r2SCAN run on Mg-Pt-Zn compound Mg₃Pt₁₂Zn [P4/mmm] finished: mean Bader charge (Mg) = 1.66 e, mean Bader charge (Pt) = -0.48 e, mean Bader charge (Zn) = 0.80 e